DFT results

MoSe<sub>4</sub>V (P-6m2, no. 187), -2.25% biaxial strain parallel to (0001) | rev-vdW-DF2 | magnetization M: 0.12 Bohr magnetons per atom
molybdenum diarsenide (MoAs<sub>2</sub>) (Pa-3, no. 205) | optB88-vdW | magnetization M: 0.66 Bohr magnetons per atom